Computed values

compound	space group	theory	result
Sc4CS2	Cmmm	DFT (r2SCAN)	mean atomic volume 18.4 A^3/atom
Bi2Sb2Te3Se3	R3m	r2SCAN+rVV10	net magnetization 0.00 Bohr magnetons per atom